r²SCAN+rVV10 predicts that a surface Rh atom (bonded to 9 Rh, and to Cl of the adsorbate; 0.1 Å above the adsorbate-free surface's top heavy atom; one of 3 alike) beside intact adsorbed BCl3 on bare Rh(111) (coverage 1.01 per nm²) (remark: at best metastable, as a reacted form is lower) has a lower end of the Rh–Rh bond-length range of 2.67 angstrom, a d_max(Rh–Rh) of 2.74 angstrom and a Rh–Cl bond length to the adsorbate of 2.54 angstrom.